DFT results

SnZrS4 (space group #4), (100) face, 12.5 Å thick film / GGA-PBEsol / surface formation energy 0.53 J/m²
Pt6Ge3Si (space group #12) / OFR2 / average DOS within approximately ±0.4 eV of the Fermi level 0.359 states/eV per atom
NpP (space group Pm-3m) / GGA-PBEsol / average volume per atom 18.3 Å3/atom
SnAl2CdO6 (space group #146), neutral Sn vacancy defect, 40-atom host supercell, chemical potentials taken from the elemental phases / LDA (remark: doubtful: it includes the strain energy of another functional's geometry) / defect formation energy 10.91 eV
In2Al (space group Fddd) / r²SCAN / average volume per atom 23.4 Å3/atom
Pd4Sr3Sb4 (space group #47) / HSE12 / average DOS within approximately ±0.4 eV of the Fermi level 0.220 states/eV per atom
ZnHgSeTe (space group #31), (100) face, 8.5 Å thick film / GGA-PBEsol / ionization potential (IP) 5.22 eV
Ca6NbO8 (space group Fm-3m), neutral O interstitial, 30-atom cell, from the pure elements / GGA-PBEsol / defect formation energy -2.45 eV